DFT results

coincidence interface of Si-terminated CoSi2(111) with N-terminated wurtzite AlN(000-1), near-coincidence 9:13 cell, rotated through 13.9°, AlN layer under 0.7% and 0.7% in-plane strain
functional: r2SCAN
remark: this method missed its lab check; an idealized interface
work of separation (each face keeping its interfacial atoms): 3.28 J/m²

gas-phase reaction AlH2(iBu) → AlH3 + Me2C=CH2
functional: PBE0-D3(BJ)
magnitude of the transition state's imaginary frequency: 676 cm-1
C-H distance in the transition state (breaking bond): 1.746 Å
Al-C distance in the transition state (breaking bond): 2.104 Å
Al-H distance in the transition state (forming bond): 1.658 Å

periodic (110) heterostructure of alternating B1-phase SrO and BaO layers, 3 and 1 cation planes in turn, stress-free, space group Pmmm
functional: DD-PBE0 on r2SCAN+rVV10 geometries
remark: not checked against measurements
calculated band gap: 4.7 eV

D023 zirconium trialuminide (I4/mmm, no. 139), structure optimized with r2SCAN
functional: PBEsol
product ρλ of resistivity and mean free path (constant mean free path, along a): 16.1 ×10⁻¹⁶ Ω m²
product ρλ of resistivity and mean free path (constant mean free path, along c): 30.8 ×10⁻¹⁶ Ω m²
product ρλ of resistivity and mean free path (constant mean free path, from the conductivity's mean over directions): 19.1 ×10⁻¹⁶ Ω m²

Cl-loss channel forming TaClBr₃⁻ in DEA to gaseous TaCl₂Br₃
functional: ωB97M-V//ωB97X-D3(BJ)
remark: not checked against measurements
thermochemical threshold energy at 0 K: 1.27 eV

Mo (Im-3m), in tension along [211], other stresses relaxed
functional: r2SCAN
distance between the Mo-Mo neighbours that the load stretches most (at 12.5% tensile strain): 3.059 Å
distance between the Mo-Mo neighbours that the load stretches most (at 15% tensile strain): 3.121 Å
distance between the Mo-Mo neighbours that the load stretches most (at 17.5% tensile strain): 3.179 Å
distance between the Mo-Mo neighbours that the load stretches most (at 20% tensile strain): 3.229 Å
distance between the Mo-Mo neighbours that the load stretches most (at 21.2% tensile strain): 3.251 Å
distance between the Mo-Mo neighbours that the load stretches most (at 22.5% tensile strain): 3.262 Å

dissociation of adsorbed NH₃ into adsorbed NH₂ and H on Ru(0001) with 1.9 preadsorbed Cp ligands per nm², 1.59 nm² surface supercell
functional: optB88-vdW//rev-vdW-DF2
remark: the same calculation in rev-vdW-DF2 missed its lab check on clean surfaces' barriers; the clean surface's cell may differ in width
energy of the transition state less that on the clean surface, both relative to the gas: 0.20 eV

Mg at the Σ11 (113)[1-10] symmetric tilt grain boundary in fcc Ir, most stable site, one solute atom per 0.86 nm²
functional: r2SCAN
shortest Mg-Ir distance from the solute: 2.74 Å
Bader charge of the Mg solute: 1.65 e
Voronoi volume of the Mg solute: 15.4 Å³

amorphous mixed oxide of indium, gallium and zinc in the atomic proportions 1:3:2, O atom (bonded to 2 In and 1 Ga; 2.86 Å from the defect) at interstitial H (charge +1; as a hydroxyl; nearest metals Ga at 2.5 Å, Zn at 2.7 Å, In at 2.8 Å, Ga at 3.4 Å and Ga at 3.4 Å)
functional: r2SCAN
remark: such values missed their lab check; a learned potential made the glass
quadrupole coupling C_Q of ¹⁷O: 5.70 MHz
field-gradient asymmetry η: 0.14

gaseous AlCpCl2, name: dichloro(cyclopentadienyl)aluminium
functional: binary-encounter-Bethe (BEB) theory on Hartree-Fock orbitals with an ωB97M-V threshold
remark: not checked against measurements
electron-impact ionization rate coefficient (Maxwellian electrons, kT = 2 eV): 4.5e-16 m³/s
electron-impact ionization rate coefficient (Maxwellian electrons, kT = 3 eV): 3.7e-15 m³/s
electron-impact ionization rate coefficient (Maxwellian electrons, kT = 5 eV): 2.5e-14 m³/s
electron-impact ionization rate coefficient (Maxwellian electrons, kT = 10 eV): 1.3e-13 m³/s

interstitial oxygen near the interface between amorphous SiO₂ and amorphous InGaZnO₄ in model 2, within the a-InGaZnO₄ film, 1.1 Å away from interface no. 2, (2 In, 1 Zn)-coordinated at net charge +2, (2 In, 1 Zn)-coordinated at net charge -2
functional: HISS
remark: one site in one model; the defect moves or rebonds away from this site; not converged with the cell's size; the same calculation in HSE06 missed its lab check
transition level above valence band of amorphous InGaZnO4 (0/-2): 2.38 eV

gas-phase reaction Al(dmap)I2 → Al(dmap)I + I, dmap: 1-dimethylamino-2-propoxide
functional: CCSD(T)//PBE0-D3(BJ)
remark: not checked against measurements
reaction enthalpy at 298 K: 368.5 kJ/mol

Al(CH₃CH(CH₂)CH₃)F₂* → AlF₂* + CH₃CH(CH₂)CH₃* on the Al-terminated γ-TiAl(110) surface
functional: rev-vdW-DF2
remark: this method puts whole depositions too far uphill
reaction energy (each species adsorbed separately): 0.58 eV

aqueous Si–N bond cleavage in SiF₃-NH₂ (Si3N4 cluster model) by H2O with the assistance of H₃PO₄, 3 extra explicit H2O, [etchant] = 1 M, associative alternative to the lowest pathway found
functional: ωB97M-V/SMD//B3LYP-D4
remark: this method missed its lab check; ωB97M-V's Si-N barriers are far below those from measured etch rates
Gibbs energy barrier at 25 °C (largest rise from the reactants or any minimum reached first): 66.3 kJ/mol

decomposition of surface-bound HCHO to HCO* and H* on Ru/Si-terminated CsCl-type RuSi (110)
functional: harmonic transition-state theory on optB88-vdW//rev-vdW-DF2
remark: the same calculation in rev-vdW-DF2 missed its lab check on barriers
log10 of the forward rate constant in s⁻¹ (200 °C): 6.7
log10 of the forward rate constant in s⁻¹ (300 °C): 7.8
log10 of the forward rate constant in s⁻¹ (400 °C): 8.5
log10 of the backward rate constant in s⁻¹ (300 °C, per site at unit coverages): 8.3
log10 of the reaction probability per collision from the gas (300 °C): -1.0

monoclinic hafnia (P2₁/c, no. 14), copper substituting for hafnium, charge 0, spin 1/2, about C1 symmetry, nucleus: O with 3 Hf at 2.06 to 2.16 Å and 1 O at 2.35 Å, 2.35 Å from the atom with the most spin
functional: HSE06
remark: a lower, rearranged state exists
isotropic ¹⁷O hyperfine coupling a: -35.8 MHz
axial ¹⁷O hyperfine coupling b (A∥ = a + 2b): -31.1 MHz
quadrupole coupling eQVzz/h of ¹⁷O: -2.36 MHz
field-gradient asymmetry η: 0.46
net spin on the atom (in its Voronoi cell): 0.181 electrons
net s spin on the atom (in its PAW sphere): 0.006 electrons

otherwise Cl-covered Si(001) with a (2×1) reconstruction, reaction SiCl2(g) → SiCl2* (addition to dangling bonds; the Si atom bridges the two sites) at the two atoms of one dimer (bare Si and bare Si), surface cell area 2.36 nm²
functional: transition-state theory on HSE06-D3(BJ)//r2SCAN+rVV10
remark: r2SCAN+rVV10 missed its lab check on barriers; a barrierless path may exist; a lower path may exist; the saddle may be that of another motion
log10 of the rate constant of crossing the barrier in s⁻¹ (from the adsorbed state, 400 °C): 11.9
log10 of the rate constant of crossing the barrier in s⁻¹ (from the adsorbed state, 600 °C): 12.1
log10 of the rate constant of crossing the barrier in s⁻¹ (from the adsorbed state, 800 °C): 12.3
log10 of the rate constant of crossing the barrier in s⁻¹ (from the adsorbed state, 1000 °C): 12.4

S substituting for Cu at the (101)[010] symmetric tilt grain boundary in θ-CuAl₂, with 1.08 solute atoms per square nanometre
functional: PBEsol
remark: not checked against measurements; a lower structure of the clean boundary exists
segregation energy from the same sort of site in bulk CuAl2 (negative if bound) (most stable site): -0.60 eV

gas-phase reaction CH2CCHC(CH2)OH → CH2CCHCCH + H2O
functional: transition-state theory on r2SCAN-D4//PBE0-D3(BJ) with Lindemann falloff
remark: the same calculation in ωB97M-V missed its lab check on main-group rates
log10 of the rate constant in s⁻¹ (300 °C, in 100 Pa of N2): -12.2

monoclinic InGaZnO₄ (IGZO) (P2/m, no. 10), tungsten substituting for indium adjacent to a gallium vacancy, Ga and Zn ordered in rows, charge +2, spin 1, on the In site with 6 O at a mean 2.19 Å, about C1 symmetry, nucleus: Ga with 5 O at 1.86 to 2.17 Å, 4.01 Å from the atom with the most spin
functional: HSE06
quadrupole coupling eQVzz/h of ⁶⁹Ga: -13.2 MHz
field-gradient asymmetry η: 0.89
net spin on the atom (in its Voronoi cell): -0.011 electrons
net s spin on the atom (in its PAW sphere): -0.005 electrons
net p spin on the atom (in its PAW sphere): -0.011 electrons
net d spin on the atom (in its PAW sphere): 0.001 electrons

free-standing (001) slab of polar orthorhombic (Pca21) ZrO₂ with 6 cation layers, polar axis ∥ c, 2 × (F⁻ added at the P+ face, O → F at the P− face)/27 Å², faces defined by as-cut P
functional: r2SCAN+rVV10
remark: not checked against measurements; the film left that phase as it relaxed, and what it became depends on the search
mean cation Bader charge in cation layer 1 (counted from the polarization's positive face): 2.70 e
mean cation Bader charge in cation layer 2 (counted from the polarization's positive face): 2.67 e
mean cation Bader charge in cation layer 3 (counted from the polarization's positive face): 2.67 e
mean cation Bader charge in cation layer 4 (counted from the polarization's positive face): 2.67 e
mean cation Bader charge in cation layer 5 (counted from the polarization's positive face): 2.67 e
mean cation Bader charge in cation layer 6 (counted from the polarization's positive face): 2.70 e

Nb(110) + 0.8 F nm⁻² (terrace), etch step *NbOF2 + *F → NbOF3(g) (the Nb is an adatom, and takes F from the terrace), surface unit cell of 1.23 nm²
functional: r2SCAN+rVV10
remark: the saddle may be that of another motion
Nb-F distance at the transition state (a bond that the reaction forms): 2.30 Å
Nb-F distance at the transition state (a bond that the reaction breaks, shorter of two): 2.20 Å
Nb-F distance at the transition state (a bond that the reaction breaks, longer of two): 3.67 Å
lower bound on the transition state's imaginary frequency: 47 cm-1

gaseous V(OH)2⁻, triplet, anion of: dihydroxovanadium
functional: ωB97M-V//ωB97X-D3(BJ)
remark: the singlet is spin-contaminated, so the true gap is probably about twice this; a ground state's spin is unsure; spin-contaminated
electronic energy of the singlet relative to the triplet: 0.49 eV

free pair of neutral silicon and gallium atoms, energies in the center-of-mass system, classical scattering by the repulsive branch of the lowest state identified
functional: scalar-relativistic MP2
remark: not checked against measurements
momentum-transfer cross section (at 100 eV): 3.06 Å²